Calculated properties

## polar o-HfO2 with 6.25% of the cations replaced by Pb and 3.12% of the O sites left vacant as compensation, stress-free boundary conditions, one quasirandom Hf30Pb2O62 simulation cell, whole-cell polarization switching that swaps polar and spacer layers
HSE06 on r2SCAN+rVV10 geometries results
remark: not checked against measurements
switching barrier: 73.6 meV per formula unit

## 1st TS for Si-Ge cleavage with OH⁻(aq) as the etching species and the SiH3-GeH3 cluster standing in for SiGe, 3 further explicit waters, etchant at 1 mol/L, associative path; at this point: Si-O forms
ωB97M-V/SMD//B3LYP-D4 results
Si-Ge Wiberg bond order (bond to the leaving group): 0.99
intrinsic atomic orbital charge on the central Si: 0.48 e
intrinsic atomic orbital charge on the leaving Ge: 0.21 e
Si-O Wiberg bond order (forming bond): 0.14

## reaction W((CH3)3CN)2(CH3NCH2)(N(CH3)2)* → W((CH3)3CN)2(N(CH3)2)* + CH3NCH2* on Si-terminated tetragonal WSi2(112)
optB88-vdW//rev-vdW-DF2 results
remark: this method puts whole depositions too far uphill; the surface itself rearranges
reaction energy (each species adsorbed separately): -0.82 eV

## clean GaAs(110), surface As atom (bonded to 3 Ga, and to Zn of the adsorbate; 0.2 Å below the adsorbate-free surface's top heavy atom) beside reacted ZnEt2 (split into C2H5Zn (on As) and C2H5 (on Ga)), surface coverage 0.74 nm⁻²
PBEsol ΔSCF on r2SCAN+rVV10 geometries results
remark: its lab check passed, but had no case like this; its calibration, in a metal, may not carry over; other products may be lower
core-level As 3d5/2 binding energy (from the vacuum level of the adsorbate-free surface, calibrated to one measured line): 45.85 eV

## the gas-phase reaction Zn(SiMe3)Cl → ZnCl + SiMe3
a collision-limit estimate on r2SCAN-D4//PBE0-D3(BJ) results
remark: not checked against measurements
log10 of an upper bound on the high-pressure rate constant in s⁻¹ (200 °C): -13.1
log10 of an upper bound on the high-pressure rate constant in s⁻¹ (300 °C): -7.6
log10 of an upper bound on the high-pressure rate constant in s⁻¹ (400 °C): -3.7

## gas-phase dissociation GeMe3(NHtBu) → GeMe2(NHtBu) + CH3
ωB97M-V//ωB97X-D3(BJ) results
remark: not checked against measurements
bond dissociation energy at 0 K: 3.31 eV

## aqueous cleavage of the Si-H bond of Si(AsH2)(SiH3)(OH)-H (a cluster model of silicon with arsenic) by HF, explicit solvation by 3 further H2O, 1 mol dm⁻³ etchant, by an associative mechanism
r2SCAN-D4/SMD//B3LYP-D4 results
remark: this method missed its lab check
Gibbs energy barrier at 25 °C (largest rise from the reactants or any minimum reached first): 53.0 kJ/mol
log10 of the Eyring rate per bond in s⁻¹ (25 °C, 1 mol/L of etchant): 3.5

## aqueous [MoO3F2(H2O)]²⁻ ion, octahedrally coordinated, singlet spin state
ωB97M-V/SMD//B3LYP-D4 with 12 explicit outer waters results
total intrinsic atomic orbital charge on the outer waters: -0.43 e

## α-quartz SiO2(0001) with a geminal silanol surface concentration of 9.7 × 10¹⁴ cm⁻², C atom (bonded to H, O and 2 C) of intact adsorbed AlMe2(OiPr), surface coverage 0.70 nm⁻²
r2SCAN ΔSCF on r2SCAN+rVV10 geometries results
remark: its lab check passed, but had no case like this
core-level C 1s binding energy (from the vacuum level of the adsorbate-free surface, calibrated to one measured line): 291.57 eV

## the aqueous reaction HF + H16OSi10 (SMILES O[Si]12[SiH2][SiH]3[SiH2][SiH]([SiH2][SiH]([SiH2]3)[SiH2]1)[SiH2]2) → H17FOSi10 (SMILES O[Si]1(F)[SiH2][SiH]2[SiH2][SiH]([SiH3])[SiH2][SiH]([SiH2]2)[SiH2]1), undissociated molecules at 1 mol/L in pure water, no explicit solvent
ωB97M-V/SMD//B3LYP-D4 results
remark: checked against only a few measurements; the continuum hydrates HF too weakly
Gibbs energy of reaction at 25 °C: -91.9 kJ/mol
electronic energy of reaction: -122.4 kJ/mol

## La_W in free-standing monolayer 2H-WSe2
HSE results
remark: the spin is unsure; such sites, shapes and spins missed their lab check
net spin moment (charge +1): 2 μB
net spin moment (charge 0): 3 μB
net spin moment (charge -1): 2 μB

## interstitial O2 in an amorphous In–Ga–Zn oxide with atomic ratio In:Ga:Zn = 3:1:1, EF = E_CBM, with respect to O2(g), site bordering a void, geometry at charge 0: spin-triplet O2, both O atoms without metal bonds
r²SCAN results
remark: a learned potential made the glass; not checked against measurements, and a related check on crystals missed; without dispersion; one site in one model; includes a lasting rearrangement of the glass
formation energy (charge 0): 0.34 eV

## transition state of the gas-phase protolysis MnCp2 + N2H4 → Mn(NH2NH)Cp + CpH, sextet path
ωB97X-D3(BJ) results
Mn-C distance (breaking bond): 2.55 Å
Mn-C Mayer bond order (breaking bond): 0.52
H-N distance (breaking bond): 1.54 Å
H-N Mayer bond order (breaking bond): 0.25
Mn-N distance (forming bond): 2.02 Å
Mn-N Mayer bond order (forming bond): 0.66

## aqueous transformation of the reactants HCl and In(OH)2(NHInF(OH)(H2O))(H2O) into the products In(OH)2(NH2)(H2O) and InFCl(OH)(H2O), undissociated species, c = 1 mol/L, pure H2O as implicit solvent only
DLPNO-CCSD(T)/CBS//B3LYP-D4 plus ωB97M-V/SMD solvation results
remark: checked against only a few measurements
Gibbs energy of reaction at 25 °C: -78.5 kJ/mol

## OH-covered Si-terminated ZrSi2(021) (c < a < b setting), slab cell with a surface area of 0.92 nm²
r2SCAN+rVV10//rev-vdW-DF2 results
remark: not checked against measurements; the surface itself rearranges
mean formation energy per adsorbate (8.7 per nm², against H2O(g) and H2(g)): -1.28 eV

## hydroxylated m-ZrO2(-111) with 4.5 bridging OH/nm², reaction O-H* + Ru(EtCp)2 → O-Ru(EtCp)* + EtCpH (Ru(EtCp)2 = bis(ethylcyclopentadienyl)ruthenium) at a full inhibitor layer of ethanol (bound by EtOH + OH* → C2H5O* + H2O; 4.5 per nm²), less one molecule per cell,, 1.33 nm² surface unit cell, gas-phase pressure of 10 Pa
transition-state theory on r2SCAN+rVV10 results
remark: not checked against measurements; with estimated vibrations
log10 of the net rate per site in s⁻¹, ignoring competing reactions (150 °C): -19.6
log10 of the net rate per site in s⁻¹, ignoring competing reactions (250 °C): -16.2
log10 of the net rate per site in s⁻¹, ignoring competing reactions (350 °C): -13.9